First-principles data

Q: What does r²SCAN+rVV10 give for Sb₃Te₅ (#8)?
A: The volume per atom is 32.8 Å3/atom.